Computed values

At the AM05 level, the (100) InPt2Sr2 surface in C2/c, no. 15 (5.0 Å slab) shows a workfunction of 1.8 eV.
At the GGA-PBEsol level, neutral La_Ag (16-fold site) in Ag5La in F-43m, no. 216 (24-atom host supercell, La-rich regime) shows a formation energy E_f of 0.5 eV.
According to r²SCAN, the (11-20) surface of Mg3TiRh4 in R-3m (4.3 Å film) has a density of states N(E) averaged over approximately EF ± 0.2 eV of 0.690 states/eV per atom.
At the PET-OMat-S (machine-learned potential) level, neutral H_i in GaNi14Mo in P4/mmm, no. 123 (32-site supercell, all Δμ = 0 relative to the elemental phases) shows a formation energy E_f of -0.1 eV.
At the r²SCAN level, LaRhIn in P-62m shows a unit-cell edge length a of 7.648 Å, a c of 4.130 Å, a D_calc of 8.493 g cm⁻³, a mean nearest-neighbour (NN) spacing of 2.924 Å and a shortest nearest-neighbor distance of 2.785 Å. As measured, it has a = 7.61, c = 4.129 Å (Fe2P type).
According to HSE, the (100) surface of InAl2NP2 in I-4m2 (9.4 Å film) has an EA of 4.0 eV.
According to rMS-RPBEl, Cr3Si-type RhNb3 has a density of states N(E) averaged over approximately EF ± 0.4 eV of 0.868 states/eV per atom.
According to r²SCAN+D3(BJ), SbSeCl in C2/m, no. 12 has an electron band mass of 0.36 m_e.
According to GGA-PBEsol, the (11-20) surface of MnFe2Ni in R-3m (6.1 Å film) (remark: doubtful) has an E_surf of 3.0 J/m2.
According to HSE, neutral v_Rh in GaRh2CaGe in I4mm, no. 107 (25-atom supercell) has a density of states N(E) averaged over approximately EF ± 0.4 eV of 0.384 states/eV per atom.
According to GGA-PBEsol, the (010) Ca6SeTe5 surface in C2/m, no. 12 (6.6 Å slab) has an E_surf of 0.7 J/m2.
According to r²SCAN, Ga_Mg (site 4 of 4) in ordered MgSe0.5Te0.5 in Cm, no. 8 (sublattice concentration 1/16) has a M_tot per cell of 1 μB and a highest spin moment of any atom of 0.260 μB.
According to PET-OMAD-S (machine-learned potential), Zn5Pd6Mg in Cmmm, no. 65 has a minimum optical phonon frequency ω_min at the Γ point (imaginary modes negative) of 93.52 cm^-1.
According to r²SCAN, the (100) GaIn4P2As3 surface in C2, no. 5 (14.0 Å slab) has a mean nearest-neighbour (NN) spacing of 2.524 Å, a distance between the top and bottom atomic planes of the slab of 13.26 Å and a shortest nearest-neighbor distance of 2.390 Å.
According to HSE, TaIr in I41/amd has a density of states N(E) averaged over approximately EF ± 0.4 eV of 0.379 states/eV per atom.
At the DFT-LDA level, Sb substituting for S (site 1 of 2) in a sheet of Mo2S2SeTe (1 in 12) (remark: doubtful) shows a workfunction of 5.2 eV.